DFT results

Crystal	Space group	System	Method	Result
Y2In2Se5S	Cm	-3% uniaxial strain along [001]	HSE06+D3(BJ)	computed direct band gap 1.337 eV; E_strained − E_unstrained 4.353 meV per atom; uniaxial tensile stress (negative in compression) -1.639 GPa
SrO2	Immm	at 10 GPa	DFT-PBEsol	computed direct band gap 2.232 eV